Calculated properties

At the r2SCAN level, substitutional lanthanum on the zirconium site adjacent to substitutional fluorine on the oxygen site (La_Zr–F_O) in ZrSiO4 (No. 141) (defect charge of 0) (remark: such values missed their lab check, which had only other elements) shows an initial-state Zr 3d binding-energy shift from the perfect crystal (one atom 3.0 Å from the defect's centre) of 0.27 eV.

At the r2SCAN level, substitutional silicon on the hafnium site adjacent to substitutional nitrogen on the oxygen site (Si_Hf–N_O) in ordered Hf0.5Zr0.5O2 (No. 7) (polar orthorhombic phase, alternating Hf/Zr (001) layers, charge state +3, O site coordinated by 2 Hf (2.04–2.13 Å) and 1 Zr (2.17 Å)) (remark: such values missed their lab check, which had only other elements) shows an initial-state Zr 3d binding-energy shift from the perfect crystal (one atom 3.3 Å from the defect's centre) of 0.44 eV, an initial-state Hf 4f binding-energy shift from the perfect crystal (one atom 3.3 Å from the defect's centre) of 0.40 eV and an initial-state Zr 3d binding-energy shift from the perfect crystal (one atom 3.5 Å from the defect's centre) of 0.63 eV.